{"formula": "P on Si's site near the interface of nitrided SiO2 on the polar faces of 4H-SiC", "case": "5.8 Å into the 4H-SiC from interface 1, the Si face, (0001), of 4H-SiC against nitrided SiO2", "xc": "HSE06 hybrid DFT", "remark": "one site in one model; shallow levels aren't counted", "stable charge across the gap of 4H-SiC [e]": 1}